First-principles data

[r²SCAN+rVV10] a single Zn adatom at an A step (with a square microfacet) of Hf(0001) (remark: this method missed its lab check on barriers; the program warned about an electronic state; the slab's magnetism may be an artefact): downhill hopping barrier across the step, from the upper edge = 0.630 eV, ES barrier for descent by hopping, E_saddle(step) − E_saddle(terrace) = 0.566 eV